[r2SCAN on r2SCAN+rVV10 geometries] C₉₆H₅₄ model of a-C:H at 36 at% H, one N2 molecule, one simulation cell's bottleneck, ring of 26 C atoms, centered 1.4 Å from the closest atom of the pristine glass, closest contact N···H = 1.69 Å (remark: not checked against measurements; the glass is a bond-switching model; for the intact gas, which may also react with the glass): barrier to permeation (highest point of the easiest path through the glass, relative to the free gas) = 2.55 eV, barrier to diffusion (highest point of the easiest path through the glass, relative to the lowest site) = 2.59 eV
[HSE06 ΔSCF on r2SCAN geometries] low-density amorphous structure of InGaZnO₄ at 5.24 grams per cubic centimetre, O atom (neighbours Ga at 1.81 Å (which has 4 O), Zn at 1.93 Å (5 O), In at 2.20 Å (4 O); 2.78 Å from the defect) at interstitial H (charge -1; as H on metal; nearest metals In at 1.8 Å, In at 2.8 Å, Ga at 3.0 Å, Zn at 3.2 Å and In at 3.3 Å) (remark: not checked against measurements; a learned potential made the glass; usually not the lowest form at this charge; includes a lasting rearrangement of the glass; without the cell's charged background, about 0.2 eV higher per unit of positive charge): core-level O 1s binding-energy shift (relative to its element's mean in the defect-free film) = -0.51 eV
[scalar-relativistic r2SCAN] isolated neutral K–Pd atom pair, lowest-lying electronic state obtained: energy of the next electron configuration found above the lowest (0.25 Å apart) = 0.15 eV, energy of the next electron configuration found above the lowest (0.3 Å apart) = 0.57 eV, energy of the next electron configuration found above the lowest (0.4 Å apart) = 0.16 eV, energy of the next electron configuration found above the lowest (0.5 Å apart) = 0.14 eV, energy of the next electron configuration found above the lowest (0.6 Å apart) = 0.59 eV
[r2SCAN+rVV10] wurtzite AlN co-doped with B (4.17% of cation sites) and Gd (4.17% of cation sites), relaxed lattice parameters and positions (zero stress), one Al₄₄B₂Gd₂N₄₈ SQS, no configurational averaging (remark: this method missed its lab check): electromechanical coupling kt² = 6.6 %
[ωB97M-V/SMD//B3LYP-D4] TS2 (aqueous B–N cleavage by OH⁻, B(OH)₂-NHSiH₃ cluster model of SiBN), 3 further explicit waters, etchant at 1 mol/L, associative path; at this point: H transfer: B-N Wiberg bond order (bond to the leaving group) = 0.65, intrinsic atomic orbital charge on the central B = 0.84 e, intrinsic atomic orbital charge on the leaving N = -0.95 e
[RPBE] diffusion of H along the (10-11)[1-210] symmetric tilt GB in hcp Ru (remark: the same calculation in r2SCAN missed its lab check): segregation energy from its most stable site in bulk Ru (negative if bound) = -0.05 eV
[PBE0-D3(BJ)//ωB97X-D3(BJ)] e + GaF₃(pyridine) → GaF₃⁻ + pyridine (dissociative attachment, gas phase), py: pyridine (remark: not checked against measurements): thermochemical threshold energy at 0 K = -0.15 eV
[r2SCAN] single N-for-O substitution in an amorphous oxide with cation composition In:Ga:Zn = 1:2:1, nearest neighbors of the original O atom: Zn (1.99 Å), In (2.16 Å), Ga (2.18 Å), In (2.23 Å), EF = EC, vs. ½N₂ and ½O₂ (remark: a learned potential made the glass; not checked against measurements, and a related check on crystals missed; one site in one model; the holes would rather be in the valence band): formation energy (charge +1) = 6.32 eV
[PBEsol] (001)-oriented SrTiO₃/SrZrO₃ perovskite superlattice, 1 and 1 cation planes in turn, stress-free, space group Pc, pseudocubic axes a ≤ b, single domain at 0 K and fixed strain (remark: the same calculation in r2SCAN+rVV10 missed its lab check; the cell is polar, so this may be a frozen ferroelectric's response; omits the quantum motion that keeps real SrTiO3 non-polar): lowest principal static permittivity = 37.8, middle principal static permittivity = 49.9, highest principal static permittivity = 61.6
[scalar-relativistic ωB97M-V] isolated neutral Mg–Re atom pair, lowest-lying state found, classical elastic scattering, repulsive part of the interaction, vs. relative kinetic energy (remark: not checked against measurements): momentum-transfer cross section (at 100 eV) = 3.83 Å², momentum-transfer cross section (at 300 eV) = 2.28 Å², momentum-transfer cross section (at 1000 eV) = 1.16 Å², momentum-transfer cross section (at 3000 eV) = 0.586 Å²
[PBE0-D3(BJ)//ωB97X-D3(BJ)] the gas-phase dissociative ionization e⁻ + PO(OMe) → PO⁺ + OCH3 + 2 e⁻ (remark: not checked against measurements): thermochemical threshold energy at 0 K = 12.75 eV
[scalar-relativistic r2SCAN] an isolated pair of neutral Cr and Sn atoms, lowest electronic state found, spin-unrestricted: expectation value of S² (0.3 Å apart) = 2.19, expectation value of S² (0.35 Å apart) = 0.00, expectation value of S² (0.4 Å apart) = 0.00, expectation value of S² (0.45 Å apart) = 0.75, expectation value of S² (0.5 Å apart) = 0.00, expectation value of S² (0.6 Å apart) = 0.00
[ωB97M-V//ωB97X-D3(BJ)] reaction MoO₂HCl(g) → MoO₂Cl(g) + H(g) (remark: not checked against measurements): bond dissociation energy at 0 K = 2.92 eV
[transition-state theory on optB88-vdW//r2SCAN+rVV10 (no better than guessing on published processes)] bare TiN(100) versus amorphous Si3N4 with 4.3 NH2 and 4.3 NH per nm², initial uptake of bis(cyclopentadienyl)ruthenium after the inhibitor trimethoxy(propyl)silane (100 Pa; a layer with a one-molecule gap in each cell wherever it stays), precursor at 10 Pa (remark: r2SCAN+rVV10 missed its lab check on sticking probabilities; first steps on ideal surfaces, not a film's selectivity; one patch of a glass that a learned potential made; the limits are for a further step that takes 1 s or no time; the slab has a lower form; this approach missed its lab check on selectivity): lower limit of log10 of the uptake rate on TiN(100) over that on Si3N4 (250 °C) = 8.9, lower limit of log10 of the uptake rate on TiN(100) over that on Si3N4 (350 °C) = 7.7, upper limit of log10 of the uptake rate on TiN(100) over that on Si3N4 (250 °C) = 12.5, upper limit of log10 of the uptake rate on TiN(100) over that on Si3N4 (350 °C) = 10.7
[r2SCAN] cubic indium sesquioxide, O vacancy adjacent to a F-for-O substitution, in the q = +1 charge state: Bader charge of O (one atom 3.4 Å from the defect's centre) = -1.28 e, Bader charge of In (one atom 3.7 Å from the defect's centre) = 1.95 e, Bader charge of In (one atom 3.9 Å from the defect's centre) = 1.69 e, Bader charge of O (one atom 4.0 Å from the defect's centre) = -1.28 e, Bader charge of O (one atom 4.2 Å from the defect's centre) = -1.27 e, Bader charge of O (one atom 4.4 Å from the defect's centre) = -1.27 e
[RPBE + transition-state theory with r2SCAN vibrations] single silicon adatom on the silicon/zirconium-terminated (001) face of CrB-structured ZrSi, unreconstructed (remark: the same calculation in r2SCAN missed its lab check on pure metals' adatoms; this ideal face wouldn't be stable in equilibrium): log10 of the defect's own diffusion coefficient in cm²/s at 300 °C (along [100]) = -10.9
[PBE0-D3(BJ)//ωB97X-D3(BJ)] reaction SiHF₂I(g) → SiHFI(g) + F(g) (remark: not checked against measurements): bond dissociation energy at 0 K = 6.39 eV
[RPBE on r2SCAN geometries] tetragonal titanium monoaluminide (TiAl) in #123, glide on (111) with slip vector 1/2[10-1] (remark: not checked against measurements): unstable stacking fault energy (also relaxed sideways) = 702 mJ/m²
[LDA] 3-layer WS₂ slab with the stacking sequence AbA BcB CaC, sites labeled bottom to top, uppercase for anions, carriers induced equally by top and bottom gates, Fermi-Dirac occupations at 300 K, frozen geometry, potential in the vacuum above minus that below, each extrapolated to midway between the highest and lowest atoms (remark: the same calculation in r2SCAN+rVV10 missed its lab check): electrostatic potential step with 3×10¹³ electrons per cm² = -60.9 mV
[r2SCAN+rVV10//rev-vdW-DF2] reaction Al(C2H5)2(acac)* → Al(C2H5)2* + acac* on Al-terminated θ-CuAl2(001), acac: acetylacetonate (remark: the same calculation in rev-vdW-DF2 missed its lab check; the surface itself rearranges; DFT didn't follow the whole path): activation barrier from the adsorbed reactant = 1.11 eV, energy of the transition state relative to the gas-phase reactant = -0.93 eV
[transition-state theory on CCSD(T)//ωB97M-V] gas-phase reaction MoHBr3 → MoBr2 + HBr (remark: not checked against measurements; the program warned about an electronic state; the products need a change of spin): log10 of the high-pressure rate constant in s⁻¹ (200 °C) = -15.5, log10 of the high-pressure rate constant in s⁻¹ (300 °C) = -10.2, log10 of the high-pressure rate constant in s⁻¹ (400 °C) = -6.6
[PBE0-D3(BJ)] gaseous Cr(triaz)3, triaz: 1,3-diisopropyltriazenido: dipole moment = 0.23 D, HOMO energy = -5.89 eV, calculated HOMO-LUMO gap = 4.73 eV, zero-point energy = 1617.0 kJ/mol, standard entropy at 298 K = 879 J/(mol K), harmonic wavenumber of the strongest infrared band = 1418 cm-1
[LAK ΔSCF on r2SCAN geometries] amorphous In-Ga-Zn oxide (In:Ga:Zn = 1:3:2), Zn atom (neighbours O at 2.02, 2.08, 2.19 and 2.40 Å; H at 1.58 Å; nearest metal Zn at 2.81 Å; 1.58 Å from the defect) at interstitial H (charge -1; as H on metal; nearest metals Zn at 1.6 Å, Ga at 2.2 Å, Zn at 2.7 Å, Ga at 2.9 Å and In at 3.0 Å) (remark: not checked against measurements; a learned potential made the glass; usually not the lowest form at this charge; without the cell's charged background, about 0.2 eV higher per unit of positive charge): core-level Zn 2p binding-energy shift (relative to its element's mean in the defect-free film) = -0.31 eV
[transition-state theory with Eckart tunneling on r2SCAN-D4//ωB97X-D3(BJ)] gas-phase reaction MoOF4 + SiH(NH2)3 → MoH(OSi(NH2)3)F4, second reactant: a molecular model of a hydride on nitride; surface modeled: silicon nitride (remark: not checked against measurements; another of the model's groups binds in the highest saddle, which may lie too low): log10 of the rate constant in cm³ molecule⁻¹ s⁻¹ (100 °C, high-pressure limit) = -23.1, log10 of the rate constant in cm³ molecule⁻¹ s⁻¹ (200 °C, high-pressure limit) = -21.6, log10 of the rate constant in cm³ molecule⁻¹ s⁻¹ (300 °C, high-pressure limit) = -20.6, log10 of the rate constant in cm³ molecule⁻¹ s⁻¹ (400 °C, high-pressure limit) = -19.9
[r2SCAN+rVV10] Si(100)-(2×1), with one H on each dimer atom, C atom (in C2H6N; bonded to 3 H and N; one of 2 alike) of the adsorbed product of the step Si-H* + HfCp(NMe2)3 → Si-NMe2* + HfH(C5H5)(NMe2)2, coverage 0.85 per nm² (remark: the product may have lower forms): shortest bond length C-H = 1.09 Å, longest bond length C-H = 1.10 Å, bond length C-N = 1.45 Å, height above the adsorbate-free surface's top heavy atom = 2.0 Å
[scalar-relativistic r2SCAN] isolated neutral I–W atom pair, lowest state found, E_int/Vnn, with Vnn the nuclear repulsion energy (remark: not checked against measurements; lacks spin-orbit coupling, which matters here): screening function (1.2 Å apart) = 0.00285, screening function (1.3 Å apart) = 0.00207, screening function (1.4 Å apart) = 0.00150, screening function (1.5 Å apart) = 0.00106, screening function (1.6 Å apart) = 0.000732, screening function (1.8 Å apart) = 0.000308
[r2SCAN-D4//ωB97X-D3(BJ)] gas-phase dissociation ZnMe2(SMe2) → ZnMe(SMe2) + CH3 (remark: not checked against measurements): bond dissociation energy at 0 K = 2.92 eV
[PBEsol ΔSCF on r2SCAN+rVV10 geometries] bare CoSi2(111), ending in a Si-Co-Si trilayer, Hf atom (bonded to 4 N, and to 3 Co of the surface) of intact adsorbed Hf(NMe2)4, coverage 0.91 per nm² (remark: not checked against measurements; less sure for a transition metal in a compound): core-level Hf 4f7/2 binding-energy shift (relative to Hf bonded to 4 N in gaseous Hf(NMe2)4, after adding the adsorbate-free surface's work function) = 0.87 eV
[r2SCAN-D4//PBE0-D3(BJ)] gas-phase reaction ZrCp2(OiPr)2 → ZrCp2H(OiPr) + Me2CO (remark: not checked against measurements): activation enthalpy at 298 K (one step) = 192.7 kJ/mol
[rev-vdW-DF2 + harmonic transition-state theory] O diffusion toward the bulk at the Si-terminated Mo₃Si(110) surface, O_ads → O_sub for the weakest-bound of 3 adatoms per cell (4.4 atoms nm⁻²), minimum-energy sites, subsurface site taken within the first 2.15 Å, coadsorbates staying on the surface (remark: not checked against measurements; the saddle leads to a state with a displaced host atom): log10 of the rate constant in s⁻¹ (200 °C) = -5.3, log10 of the rate constant in s⁻¹ (300 °C) = -2.2, log10 of the rate constant in s⁻¹ (400 °C) = 0.1
[r2SCAN] 4H-carborundum, diffusion of Si-site Sb via Si vacancies, path: the lowest for long-range travel, charge -2 (remark: a rival form or path lies close; not checked against measurements): migration volume (positive if pressure raises the barrier) = -2.1 Å³
[ωB97M-V//ωB97X-D3(BJ)] gas-phase dissociative ionization e⁻ + AlH(OSiMe3) → Al(OSiMe3)⁺ + H + 2 e⁻ (remark: not checked against measurements): thermochemical threshold energy at 0 K = 9.93 eV